Simulation summary

* TlTiHF6 in P1, triclinic: r²SCAN ΔE(VB1–VB2) 1.50 eV
* CsNa2TaO4 in I-42m, tetragonal: r²SCAN ΔE(VB1–VB2) 0.00 eV
* AcBeGaO4 in I-4: r²SCAN ΔE(VB1–VB2) 0.00 eV
* K3NaAg2P2 in Pm, monoclinic: r²SCAN+rVV10 ΔE(VB1–VB2) 0.15 eV
* C36H30Cl4O2P2Ti in P-1, triclinic: r²SCAN+rVV10 ΔE(VB1–VB2) 0.05 eV
* BaNbO2N in P4mm, tetragonal: r²SCAN ΔE(VB1–VB2) 0.00 eV
* half-Heusler ThNiSn: r²SCAN ΔE(VB1–VB2) 0.00 eV
* SrSnO3 in Cmcm, orthorhombic: r²SCAN ΔE(VB1–VB2) 0.00 eV
* NaLiTeSe3 in P2_1/m, monoclinic: r²SCAN+rVV10 ΔE(VB1–VB2) 0.08 eV
* TlHPO3 in P2_1/c, monoclinic: r²SCAN ΔE(VB1–VB2) 0.00 eV
* BaLaON in Pmc2_1, orthorhombic: r²SCAN ΔE(VB1–VB2) 0.19 eV
* ordered BeTe0.5S0.5 in I-42d, tetragonal: r²SCAN ΔE(VB1–VB2) 0.11 eV
* Rb4SnS4 in P-43n, cubic: r²SCAN+rVV10 ΔE(VB1–VB2) 0.00 eV
* CaCuO(AsO4) in P212121: r²SCAN ΔE(VB1–VB2) 0.00 eV
* Bi2SnS4 in Pnma, orthorhombic: r²SCAN+rVV10 ΔE(VB1–VB2) 0.00 eV
* KLiPdF6 in P312, trigonal: r²SCAN ΔE(VB1–VB2) 0.00 eV
* Tl3Mg2PaS6 in C2/m, monoclinic: r²SCAN ΔE(VB1–VB2) 0.52 eV
* C15H12F2N4O in P-1, triclinic: r²SCAN+rVV10 ΔE(VB1–VB2) 0.06 eV
* RbLiMgS2 in I-4m2: r²SCAN ΔE(VB1–VB2) 0.21 eV
* Tl3PaF8 in Pm-3m, cubic: r²SCAN ΔE(VB1–VB2) 0.00 eV
* Ba5PtSe4 in I4/mmm: r²SCAN+rVV10 ΔE(VB1–VB2) 0.00 eV
* RbDySnCl6 in P312, trigonal: r²SCAN+rVV10 ΔE(VB1–VB2) 1.46 eV
* titanite-type CaAlSiO4F: r²SCAN ΔE(VB1–VB2) 0.16 eV
* C19H15N3 in P-1, triclinic: r²SCAN+rVV10 ΔE(VB1–VB2) 0.09 eV